[r2SCAN with HSE06's shift] amorphous Al0.83Ta0.17O1.67 (remark: a learned potential made the glass): theoretical Tauc gap = 4.91 eV, refractive index at 633 nm = 1.780
[r2SCAN with HSE06's shift] amorphous Hf0.55Al0.4Nb0.05O1.825 (remark: a learned potential made the glass): theoretical Tauc gap = 4.51 eV, refractive index at 633 nm = 1.959